Compound, Space group, Method, Result
RaBrCl, Pnma, r2SCAN+rVV10, dNN(Ra–Cl) 3.17 Å; dNN(Ra–Br) 3.45 Å
FePd8Cu2, No. 12, r²SCAN, dNN(Pd–Cu) 2.64 Å; dNN(Fe–Pd) 2.66 Å; nearest-neighbour Pd–Pd distance 2.69 Å
C16H18Br2N2NiO2S4, No. 2, r2SCAN+rVV10, dNN(N–Ni) 2.08 Å
AuSn3Te2, No. 139, r2SCAN+rVV10, dNN(Au–Sn) 2.76 Å; dNN(Sn–Te) 3.06 Å
SrMg11Au, No. 12, r²SCAN, dNN(Mg–Au) 2.85 Å; nearest-neighbour Mg–Mg distance 2.89 Å; dNN(Sr–Mg) 3.64 Å
MgNiRh4Ga2, No. 123, r²SCAN, dNN(Ni–Rh) 2.56 Å; dNN(Rh–Ga) 2.56 Å; dNN(Mg–Rh) 2.62 Å
Ba8Pt3Au2, No. 12, r²SCAN, dNN(Ba–Pt) 3.10 Å; dNN(Ba–Au) 3.36 Å
KV2TeO8, No. 12, r²SCAN, dNN(V–O) 1.61 Å; dNN(Te–O) 1.98 Å; dNN(K–O) 2.82 Å
BaAu3Ga, I4mm, r²SCAN, dNN(Au–Ga) 2.52 Å; dNN(Ba–Au) 3.43 Å
C14Cl10, No. 2, r2SCAN+rVV10, nearest-neighbour C–C distance 1.38 Å; dNN(C–Cl) 1.71 Å
Ca2AuGe2, No. 12, r²SCAN, nearest-neighbour Ge–Ge distance 2.51 Å; dNN(Au–Ge) 2.60 Å; dNN(Ca–Ge) 3.09 Å
Ir2AuZn4, Cmmm, r²SCAN, nearest-neighbour Zn–Zn distance 2.50 Å; dNN(Ir–Zn) 2.59 Å; dNN(Au–Zn) 2.60 Å
VIr5Al4, No. 123, r²SCAN, dNN(Ir–Al) 2.56 Å; dNN(V–Ir) 2.71 Å
Li4GeIrO6, No. 5, r²SCAN, dNN(Ge–O) 1.90 Å; dNN(Ir–O) 1.97 Å; dNN(Li–O) 2.05 Å
Mn3In2I8, No. 12, r2SCAN+U+rVV10, dNN(Mn–I) 2.89 Å; dNN(In–I) 3.25 Å
MoNi9In2, No. 123, r²SCAN, dNN(Mo–Ni) 2.50 Å; nearest-neighbour Ni–Ni distance 2.50 Å; dNN(Ni–In) 2.59 Å
C16H12Cl2OS, No. 4, r2SCAN+rVV10, dNN(C–H) 1.08 Å; dNN(C–O) 1.23 Å; nearest-neighbour C–C distance 1.35 Å; dNN(C–Cl) 1.74 Å; dNN(C–S) 1.74 Å
ZnIn2Bi, R3m, r2SCAN+rVV10, dNN(Zn–In) 2.82 Å; dNN(Zn–Bi) 2.99 Å
Sc5Al3, C2/m, r²SCAN, nearest-neighbour Al–Al distance 2.74 Å; dNN(Sc–Al) 2.86 Å
Li3NdHo2Te6, No. 12, r2SCAN+rVV10, dNN(Li–Te) 2.98 Å; dNN(Ho–Te) 3.06 Å; dNN(Nd–Te) 3.14 Å
Zr6AlC4, No. 63, r²SCAN, dNN(Zr–C) 2.24 Å; dNN(Zr–Al) 2.77 Å
RhAuSb4, P21/c, r²SCAN, dNN(Rh–Sb) 2.62 Å; dNN(Au–Sb) 2.76 Å
SrP2TeO8, No. 14, r²SCAN, dNN(P–O) 1.49 Å; dNN(Te–O) 1.92 Å; dNN(Sr–O) 2.51 Å
CsCl-type calcium telluride, -, r2SCAN+rVV10, dNN(Ca–Te) 3.37 Å
Mg5Nb3N8, No. 166, r²SCAN, dNN(Nb–N) 2.12 Å; dNN(Mg–N) 2.18 Å
Ba2Ag3Al, No. 69, r²SCAN, dNN(Ag–Al) 2.63 Å; dNN(Ba–Ag) 3.56 Å
Mn5Nb(PO4)6, No. 1, r2SCAN+U, dNN(P–O) 1.49 Å; dNN(Mn–O) 1.87 Å; dNN(Nb–O) 1.89 Å
Sn6SeS5, No. 12, r2SCAN+rVV10, dNN(Sn–S) 2.84 Å; dNN(Sn–Se) 2.95 Å
AgPd2Se4, Fd-3m, r²SCAN, dNN(Pd–Se) 2.54 Å; dNN(Ag–Se) 2.60 Å
Hf4AuGaN2, No. 187, r²SCAN, dNN(Hf–N) 2.24 Å; dNN(Hf–Ga) 2.87 Å; dNN(Hf–Au) 2.91 Å
Ti3Ni2Pd2Sb4, Pm, r²SCAN, dNN(Ni–Sb) 2.50 Å; dNN(Pd–Sb) 2.59 Å; dNN(Ti–Ni) 2.62 Å; dNN(Ti–Sb) 2.68 Å
YNiSb, No. 186, r²SCAN, dNN(Ni–Sb) 2.64 Å; dNN(Y–Ni) 2.80 Å